DFT results

crystal  space group  method  remark  result
cubic ScNiSb(110)/cubic GaSb(110) stack  -  r2SCAN+rVV10 with HSE06 band edges  -  hole barrier from ScNiSb into GaSb 0.361 eV; electron barrier from GaSb into ScNiSb 0.107 eV
B2 YbIn(100) on a B3 BeTe(100) substrate  -  r2SCAN+rVV10  this method failed a lab check: work of separation  work of separation 1.45 J m-2
ReTa/a-HfO2 interface  -  r²SCAN  a learned potential made the glass; this method failed a lab check: effective work function on HfO₂  EWF 3.83 eV
tetragonal Ni2B(110) on a hexagonal Co(10-10) substrate  -  r2SCAN+rVV10  -  shortest nearest-neighbour distance across the interface 2.29 Å
cubic RbF(100) on a monoclinic Ba2Bi2O5(100) substrate  -  r2SCAN+rVV10  -  work of separation 0.200 J m-2; shortest nearest-neighbour distance across the interface 2.57 Å; potential step due to the interface dipole -1.22 eV
hexagonal Zr3Al3C5(0001) on a cubic Mg3NF3(100) substrate  -  r2SCAN+rVV10  this method failed a lab check: work of separation  work of separation 1.24 J m-2
hexagonal Ru(0001) contact to orthorhombic Rb2PtS2(011)  -  r2SCAN+rVV10 with HSE06 band edges  this method failed a lab check: a barrier's change between two metals on one substrate  electron injection barrier 0.404 eV; hole injection barrier 2.01 eV
BaCu2Ge (001) surface  #59  r²SCAN  -  E_vac − E_F 1.86 eV
Y2MgNi16 (12-32) surface  #160  r²SCAN  -  surface energy 2.05 J m-2
cubic NbC(100) on a double perovskite Ca3WO6(010) substrate, lattice match 2  -  r2SCAN+rVV10  this method failed a lab check: work of separation  work of separation 1.59 J m-2
face-centered cubic Al(100) contact to rhombohedral B(11-20)  -  r2SCAN+rVV10 with HSE06 band edges  this method failed a lab check: a barrier's change between two metals on one substrate  electron injection barrier 1.49 eV; hole injection barrier 0.564 eV
Fm-3m Cu(111) on Cmcm V2B3(010)  -  r2SCAN+rVV10  -  work of separation 3.68 J m-2; shortest nearest-neighbour distance across the interface 2.38 Å; contact potential 0.838 eV
Ir(001)–BaO-terminated BaZrO3(001) (cubic perovskite type) interface  -  r2SCAN+rVV10 with HSE06 band edges  -  electron injection barrier 1.77 eV
F-43m CdS(110) on Cmme Pb2OClF(010), fit 3  -  r2SCAN+rVV10  -  work of separation 0.476 J m-2; shortest nearest-neighbour distance across the interface 2.64 Å; potential step due to the interface dipole 0.677 eV
monolayer phosphorene on NiAl(110)  -  r2SCAN+rVV10 with HSE06 band edges  this method failed a lab check: a barrier's change between two contacts, against spectra  electron injection barrier 0.445 eV; hole injection barrier 1.07 eV
a-LaYO3/4H-SiC interface  -  dielectric-dependent PBE0  a learned potential made the glass  computed insulator band gap 5.39 eV